reaction N2H4* → 2 NH2* on Rh(211) precovered with 1.7 hfac per nm², 1.78 nm² cell, hfac: hexafluoroacetylacetonate by RPBE//rev-vdW-DF2 (remark: not checked against measurements; the layer rearranges into a higher form than its reference, and a lower one may exist; the layer has a lower arrangement that the search missed; the search may have missed a lower arrangement of the layer) => reaction energy (each species adsorbed separately) -2.23 eV
reaction Ir(MeCp)(chd)* → Ir(cyclo[CH2CHCHCHCHCH])(MeCp)* + H* on Ir(211), chd: 1,3-cyclohexadiene by rev-vdW-DF2 (remark: this method missed its lab check; an adsorbate's ring lies on the surface, and has nearly left its metal; DFT didn't follow the whole path) => activation barrier from the adsorbed reactant 0.96 eV
In-Ga-Zn oxide (amorphous, 5:1:6 metal atomic ratio), O atom (bonded to 1 In and 3 Zn; 3.45 Å from the defect) at an O vacancy holding one H (charge -1; as H on metal; the missing O was bonded to 2 In and 1 Ga; nearest metals Ga at 1.6 Å, In at 1.7 Å, In at 2.4 Å, Zn at 3.3 Å and Zn at 3.7 Å) by r2SCAN (remark: such values missed their lab check; a learned potential made the glass; it may ionize in a larger cell; metals trap two of the electrons, and in HSE06 such forms are almost never as stable as charge +1) => quadrupole coupling C_Q of ¹⁷O -3.21 MHz, field-gradient asymmetry η 0.77
c-elemental silicon, Na–Pt defect pair (Na_{i}–Pt_{Si}), charge -1, atom: Si with 3 Si at 2.28 to 2.48 Å, 1 Pt at 2.36 Å and 1 Na at 2.54 Å, 2.4 Å from the defect by PBEsol ΔSCF on r²SCAN geometries (remark: such values missed their lab check; the ground state's spin is unsure; one k-point can split like atoms by about 0.3 eV; the frozen core may make Si's shifts 10 to 20% too large) => core-level Si 2p binding-energy shift (relative to the perfect crystal) -0.49 eV